Calculated properties

NdPd2Sn2 [I4/mmm, #139], -3% [100] uniaxial strain by r²SCAN (remark: doubtful: the cells may be in different spin or electronic states, so their differences needn't come from the stated change) => cell volume per atom 22.8 Å³/atom
PbNiC2O6 [R-3m] by r²SCAN => cell volume per atom 11.5 Å³/atom
SrZrSb<sub>2</sub> [No. 166] by GGA-PBEsol => cell volume per atom 29.0 Å³/atom
NbMoW<sub>5</sub> [No. 8] by GGA-PBEsol (remark: doubtful: it relaxed to a cell whose proportions differ from the given one's by over 8%) => cell volume per atom 15.9 Å³/atom